Computed values

optB88-vdW run on Hf2V2SiGe in Cmcm (remark: doubtful: it includes the strain energy of another functional's geometry) finished: ΔEf = -0.61 eV atom⁻¹
r2SCAN run on Ti2Rh3 in I4/mmm finished: ΔEf = -0.76 eV atom⁻¹
r2SCAN run on MgCd2Ga in Cmcm (remark: doubtful: it relaxed to a cell whose proportions differ from the given one's by over 8%) finished: ΔEf = -0.02 eV atom⁻¹
HSE06 run on Hf3Rh2PdAl3 in P-62m (remark: doubtful: it includes the strain energy of another functional's geometry) finished: ΔEf = -0.98 eV atom⁻¹